DFT results

| Crystal | Space group | Functional | Result |
|---|---|---|---|
| DyCuSi | P6$_{3}$/mmc | r²SCAN | electrons per atom (filled shells, Dy 5d) 2.2; band centre from the Fermi level (filled shells, Dy 5d) -2.82 eV; electrons per atom (filled shells, Cu 3d) 9.7; band centre from the Fermi level (filled shells, Cu 3d) -3.65 eV; electrons per atom (filled shells, Si 3p) 3.4; band centre from the Fermi level (filled shells, Si 3p) -2.67 eV |
| Y$_{2}$Rh$_{5}$AgB$_{2}$ | P4/mbm | r²SCAN | field gradient Vzz (Y) 8.32 ×10²¹ V/m²; field gradient's asymmetry (Y) 0.57; field gradient Vzz (Ag) -0.53 ×10²¹ V/m²; field gradient's asymmetry (Ag) 0.00; field gradient Vzz (B) 0.46 ×10²¹ V/m²; field gradient's asymmetry (B) 0.57 |